Q: What does PBEsol+U give for Cd2MgZn3Te6 (#1) (remark: doubtful: it includes the strain energy of another functional's geometry)?
A: The energy relative to the composition-weighted average of CdZn2Te3 and CdMg2Te3 in their Cc forms is 5.573 meV atom⁻¹.

Q: What does PBEsol+U give for CdMgZnTe3 (Cc) (remark: doubtful: it includes the strain energy of another functional's geometry)?
A: The energy relative to the composition-weighted average of CdZn2Te3 and CdMg2Te3 in their Cc forms is 4.587 meV atom⁻¹.